Computed values

PET-OMat-S (machine-learned potential) gives GaAl2N3 in P63mc a mean lattice thermal conductivity at 300 K of 136.1 W/(m K), a lattice thermal conductivity across the c axis at 300 K of 158.7 W/(m K), a lattice thermal conductivity along the c axis at 300 K of 90.95 W/(m K) and a mean lattice thermal conductivity at 300 K with a single isotope of each element of 142.8 W/(m K).